compound & symmetry & system & theory & remark & result \\
\hline
ZrOsAs(101) & Pnma, no. 62 & - & the study of adsorption in HSE06 (starting from r²SCAN's structures) & - & ΔE_H* (HSE06) -1.118 eV \\
Hf3Zn3O & Fd-3m, no. 227 & - & r²SCAN+rVV10 & - & V/N 15 Å^3/atom \\
Zr5Si4 & P21/c & (100) surface & r2SCAN & - & work function Φ 4.9 eV \\
Ca4Ni3(CN)2C & C2/m, no. 12 & F_i defect & LDA & - & E_bind (single F interstitial) 4.71 eV; ΔV_rel(F_i) 15.8 Å3; change in the cell's net magnetic moment due to a single fluorine interstitial 0.00 Bohr magnetons \\
KCu7In8S16 & I-4, no. 82 & - & r²SCANh & - & V/N 22 Å^3/atom \\
two-layer pseudowollastonite (calcium metasilicate) & - & - & r2SCAN & - & r2SCAN high-frequency relative permittivity 2.72 \\
Dy3Hg5Tl & P63/mcm, no. 193 & - & r2SCAN & 4f moments left out & total magnetic moment per atom 0.0 μB per atom \\
Li4Ni3Mn3W2O16 & Cm, no. 8 & - & r²SCAN+U & - & density 5.77 g/cm³; E_hull (compound itself excluded from the hull) 40 meV/atom \\
SnIrSe & P21 & - & r2SCAN & - & total magnetic moment per atom 0.0 μB per atom \\
chalcopyrite copper aluminum diselenide & I-42d, no. 122 & - & r2SCAN & - & heat of formation -0.8 eV atom⁻¹ \\
samarium stannate & Fd-3m, no. 227 & - & G0W0 from r²SCAN & 4f levels left out & calculated Eg^G₀W₀ 5.09 eV \\
YCuTe2 & P2/m, no. 10 & - & r²SCANh & - & total magnetic moment per atom 0.0 μB per atom \\
Zn2Ta2O7(110) & Fd-3m, no. 227 & - & r2SCAN & perhaps lowered by a distortion & surface formation energy 0.8 J/m^2 \\
Co2ZnSi & Fm-3m & (110) surface & RPBE & - & adsorption energy of atomic hydrogen at the GGA-RPBE level -0.58 eV; DFT-RPBE OH adsorption energy 0.20 eV; RPBE adsorption energy of H relative to that of OH -0.78 eV \\
rock-salt barium oxide & - & - & the study of doping limits (r²SCAN, against HSE06's band edges) & - & p-type doping limit relative to the valence band maximum 0.30 eV; n-type Fermi-level limit below EC -0.73 eV; min(n-type doping limit below CBM, p-type doping limit above VBM) -0.73 eV \\
V20Si4C7P(010) & Cmm2, no. 35 & - & r2SCAN & - & surface formation energy 3.0 J/m^2 \\
Pr3TaO4Cl6(10-10) & P63/m, no. 176 & - & r²SCAN+rVV10 & 4f levels left out & ionisation potential from a semi-local functional 8.73 eV; semi-local DFT electron affinity (EA) 4.50 eV \\
Sc5C2Br9 & P-1, no. 2 & - & r²SCAN, harmonic & - & minimum optical phonon frequency at q = 0 (r2SCAN, imaginary given as negative) 35 cm^-1; highest Γ-point phonon frequency without LO-TO splitting (r2SCAN) 1283 cm^-1; lowest wavenumber of the cell-doubling phonons calculated with r2SCAN (negative if imaginary) 21 cm^-1; max. imag. phonon freq. (r2SCAN, listed as negative, 0 if none) 0 cm^-1; highest phonon frequency calculated with r2SCAN 1283 cm^-1; r2SCAN phonon frequency averaged over all modes 205 cm^-1 \\
perovskite PbRuO3(001) & Pnma, no. 62 & - & r2SCAN & - & r2SCAN-calculated adsorption energy E_ads for CO -0.93 eV \\
Sr4Co3O10 & P21/c, no. 14 & - & r2SCAN & - & density 5.48 g/cm³; E_hull (compound itself excluded from the hull) -2 meV/atom; E_coh 5.08 eV atom⁻¹ \\
Ag8Hg16In7RhSe32 & P1, no. 1 & - & r²SCAN+rVV10 & - & V/N 28 Å^3/atom \\
pyrochlore lutetium stannate & - & ion: Cu, by: interstitial, directions: 1 & HSE06 (on a learned potential's structures, which DFT didn't relax again where its forces were small, with any size correction from that potential's own relaxations, and in HSEsol's lattice) & - & Em (Cu_i, lowest-barrier path, HSE06) 1.77 eV \\
MgTiN2 & R-3m & - & HSE06 & - & total magnetic moment per atom 0.0 μB per atom \\
ZrNbO4F & P2221, no. 17 & - & DD-r²SCANH with spin-orbit coupling & - & DD-r2SCANH minimum direct gap minus fundamental gap 0.03 eV \\